{"compound": "Cs2LiPO4", "space_group": "Cmc21", "method": "DFT (r2SCAN)", "hole mass (along a) [m_e]": 2.7, "hole mass (along c) [m_e]": 16}
{"compound": "ZrBaF₆", "space_group": "P2₁/c, no. 14", "method": "DFT (r2SCAN)", "hole mass (along b) [m_e]": 7.7, "hole mass (at 12° from the normal to the bc plane) [m_e]": 9.4, "hole mass (at 12° from c) [m_e]": 22}
{"compound": "Sr₆AsP₂Cl₃", "space_group": "C2/m, no. 12", "method": "r2SCAN+rVV10", "hole mass (along a) [m_e]": 2.9, "hole mass (along b) [m_e]": 2.9, "hole mass (normal to the ab plane) [m_e]": 4.9}
{"compound": "BiYO₃", "space_group": "C2/m, no. 12", "method": "DFT (r2SCAN)", "hole mass (at 3° from c) [m_e]": 1.9, "hole mass (along b) [m_e]": 1.9, "hole mass (at 3° from the normal to the bc plane) [m_e]": 8.6}
{"compound": "CuC5NH5Cl3", "space_group": "P-1", "method": "r2SCAN+rVV10", "hole mass (at 7° from c) [m_e]": 18, "hole mass (at 6° from the normal to the bc plane) [m_e]": 26}
{"compound": "Pa₂CuLiS₅", "space_group": "Cmc2₁, no. 36", "method": "DFT (r2SCAN)", "hole mass (along a) [m_e]": 5.9, "hole mass (along c) [m_e]": 8.2, "hole mass (along b) [m_e]": 16}
{"compound": "ZrAgDyS₄", "space_group": "Imma, no. 74", "method": "DFT (r2SCAN)", "hole mass (along a) [m_e]": 0.28, "hole mass (along c) [m_e]": 0.80, "hole mass (along b) [m_e]": 2.2}
{"compound": "Li5TcO6", "space_group": "C2/m", "method": "DFT (r2SCAN)", "hole mass (along b) [m_e]": 2.2, "hole mass (at 10° from the normal to the ab plane) [m_e]": 2.4, "hole mass (at 10° from a) [m_e]": 4.1}
{"compound": "ZrF₄", "space_group": "P2₁/c, no. 14", "method": "DFT (r2SCAN)", "hole mass (at 8° from the normal to the ab plane) [m_e]": 6.8, "hole mass (along b) [m_e]": 20, "hole mass (at 8° from a) [m_e]": 21}
{"compound": "CrTl₃S₃", "space_group": "P2₁/m, no. 11", "method": "r2SCAN+rVV10", "hole mass (normal to the bc plane) [m_e]": 0.21, "hole mass (along b) [m_e]": 0.44, "hole mass (along c) [m_e]": 5.0}
{"compound": "NaTlIn2I4", "space_group": "P2/m", "method": "r2SCAN+rVV10", "hole mass (along b) [m_e]": 0.25, "hole mass (at 13° from c) [m_e]": 0.30, "hole mass (at 13° from the normal to the bc plane) [m_e]": 0.35}
{"compound": "VBeNaS₃", "space_group": "Cmcm, no. 63", "method": "DFT (r2SCAN)", "hole mass (along a) [m_e]": 0.79, "hole mass (along c) [m_e]": 4.1, "hole mass (along b) [m_e]": 6.2}
{"compound": "(C4H4N2)(C6H2O4Cl2)", "space_group": "P-1", "method": "r2SCAN+rVV10", "hole mass (at 11° from [110]) [m_e]": 4.6, "hole mass (at 23° from the normal to the bc plane) [m_e]": 8.2}
{"compound": "C₉H₁₄ClNO₆", "space_group": "C2/c, no. 15", "method": "r2SCAN+rVV10", "hole mass (along a) [m_e]": 5.4}
{"compound": "Au₂MgHF₁₁", "space_group": "P2₁/c, no. 14", "method": "r2SCAN+rVV10", "hole mass (along b) [m_e]": 5.3, "hole mass (at 8° from [101]) [m_e]": 15}
{"compound": "CdMg₄Se₅", "space_group": "P3m1, no. 156", "method": "r2SCAN+rVV10", "hole mass (in the ab plane) [m_e]": 0.74}
{"compound": "C₁₁H₁₈O₄", "space_group": "P-1, no. 2", "method": "r2SCAN+rVV10", "hole mass (along b) [m_e]": 5.5, "hole mass (at 6° from a) [m_e]": 18}
{"compound": "ZrOTe", "space_group": "P4/nmm, no. 129", "method": "r2SCAN+rVV10", "hole mass (in the ab plane) [m_e]": 0.33, "hole mass (along c) [m_e]": 1.4}
{"compound": "C₈H₂₃AgN₂O₅", "space_group": "P-1, no. 2", "method": "r2SCAN+rVV10", "hole mass (at 8° from [111]) [m_e]": 9.3, "hole mass (at 19° from [11−1]) [m_e]": 18, "hole mass (at 19° from [1−10]) [m_e]": 49}
{"compound": "BiMgK", "space_group": "P4/nmm, no. 129", "method": "r2SCAN+rVV10", "hole mass (in the ab plane) [m_e]": 0.35}
{"compound": "GaBaAsO", "space_group": "P6₃mc, no. 186", "method": "DFT (r2SCAN)", "hole mass (in the ab plane) [m_e]": 0.43, "hole mass (along c) [m_e]": 3.4}
{"compound": "NaCrGe2Cl8", "space_group": "P-1", "method": "r2SCAN+U+rVV10", "hole mass (at 22° from [1−11]) [m_e]": 1.9, "hole mass (at 21° from [10−1]) [m_e]": 2.7, "hole mass (at 11° from [111]) [m_e]": 7.1}
{"compound": "C4H10N12O8", "space_group": "C2/c", "method": "r2SCAN+rVV10", "hole mass (along c) [m_e]": 1.2, "hole mass (along b) [m_e]": 2.7}
{"compound": "Rh₂Ba₆AsI₃", "space_group": "C2/m, no. 12", "method": "r2SCAN+rVV10", "hole mass (at 3° from a) [m_e]": 2.2, "hole mass (along b) [m_e]": 2.6, "hole mass (at 3° from the normal to the ab plane) [m_e]": 28}